* tetragonal SrZnSb₂ (space group P4/nmm): r²SCAN+rVV10 formation energy -0.69 eV per atom